* AgRh$_2$B (R3m): DFT (r2SCAN) R at λ = 450 nm 47 %, R at λ = 550 nm 53 %, R at λ = 633 nm 59 %, R at λ = 650 nm 60 %
* CaTlP$_3$O$_9$ (P$\bar{6}$c2): hybrid DFT (HSE06) calculated band gap 5.67 eV
* Cu$_3$Pt (I4/mmm): DFT (r2SCAN) maximum ρλ over the transport axes 13.8 ×10⁻¹⁶ Ω m²
* BaCaSn$_{2}$O$_{6}$ (No. 31): DFT (r2SCAN) oxygen 2p occupation number per atom 5.2, barycentre of the filled part of the O 2p band referenced to the valence band edge E$_v$ -1.62 eV
* brownmillerite-type FeMnCa$_2$O$_5$: r2SCAN+U shifted to the HSE06 gap long-wavelength index of refraction 2.03, high-frequency relative permittivity 4.11, n at 589 nm 2.10, birefringence Δn at long wavelengths 0.012, refractive-index anisotropy at 589 nm 0.016, ν$_d$ 18
* Co$_5$SiB$_2$ (I4/mcm): DFT (r2SCAN) nearest-neighbour B–B distance 1.98 Å, distance between the nearest cobalt and boron atoms 2.09 Å, distance between the nearest cobalt and silicon atoms 2.34 Å
* Y3IrGe3 (C2/m): DFT (r2SCAN) germanium 4p occupation number per atom 3.0, centroid of the occupied Ge 4p PDOS (E$_F$ = 0) -2.99 eV
* Zn(O2)F2 (P2/c): r2SCAN+rVV10 shifted to the HSE06 gap real part of the refractive index for E ∥ b at 589 nm 1.44, refractive index at 589 nm for light polarized along c 1.45, a-axis refractive index at 589 nm 1.54
* Y4TeSe5 (C2/m): r2SCAN+rVV10 barycentre of the filled part of the Se 4p band referenced to the valence band edge E$_v$ -1.90 eV
* AuSc$_5$Sb$_2$ (Pbam): DFT (r2SCAN) EFG tensor eigenvalue V$_{zz}$ for Sb 2.22 ×10²¹ V/m², η of the EFG at Sb 0.10, Sb quadrupolar coupling magnitude 29.2 MHz, position of the highest-frequency peak in the antimony NQR spectrum 8.73 MHz
* C$_2$H$_7$NO$_3$S (P2$_1$/c): r2SCAN+rVV10 energy above the hull (EAH) 105 meV per atom, cohesion energy 4.09 eV/atom, volumetric mass density 1.82 g/cm^3
* Rh$_2$CeO$_5$ (Pnma): DFT (r2SCAN) average electron effective mass 26.00 mₑ